V3Mo (Fm-3m), neutral V vacancy (next to 4 Mo and 4 V), 32-atom cell
functional: r²SCAN+D3(BJ)+SOC
N(E) within ~0.4 eV of E_F: 1.199 states/eV per atom

AlTa3B8 (P6/mmm, #191), neutral interstitial O, 48 atoms/cell
functional: r2SCAN meta-GGA
N(E) within ~0.4 eV of E_F: 0.220 states/eV per atom

Ti3Zr2N5 (Immm, #71)
functional: r²SCAN+SOC
N(E) within ~0.4 eV of E_F: 0.421 states/eV per atom

V13Pd3 (Amm2), neutral V vacancy (site 2 of 7), 32-atom cell
functional: DFT (PBEsol)
N(E) within ~0.4 eV of E_F: 1.057 states/eV per atom

Tl13Na3K8 (R-3m, #166), neutral K vacancy defect (12-fold site), 24 atoms/cell
functional: WC
N(E) within ~0.4 eV of E_F: 0.511 states/eV per atom

TaTi2C3 (P-3m1), B substituting for C (next to 3 Ta and 3 Ti), 1 in 12
functional: r²SCAN+SOC
N(E) within ~0.4 eV of E_F: 0.229 states/eV per atom

In4ZnBa (P2_1/m, #11), Sr dopant on a Ba site, 1 out of 4
functional: r2SCAN meta-GGA
N(E) within ~0.4 eV of E_F: 0.384 states/eV per atom

Au2In3Sb5 (C2/m, #12)
functional: DFT (PBEsol)
N(E) within ~0.4 eV of E_F: 0.514 states/eV per atom

FeMoV2 (P4/mmm, #123), Cu dopant on a Fe site, 1 out of 8
functional: r²SCAN+rVV10
N(E) within ~0.4 eV of E_F: 0.690 states/eV per atom

Au8Ca3Si3 (P-1, #2), Pd dopant on an Au site (site 4 of 4), 1 out of 16
functional: WC
N(E) within ~0.4 eV of E_F: 0.365 states/eV per atom

Al7Ag2La2Sr (C2/m, #12), In dopant on an Ag site, 1 out of 6
functional: r²SCAN+SOC
N(E) within ~0.4 eV of E_F: 0.362 states/eV per atom

PdIr2W (P-6m2, #187), (0001) biaxial strain, ε_∥ = +0.75%
functional: DFT (PBEsol)
N(E) within ~0.4 eV of E_F: 0.767 states/eV per atom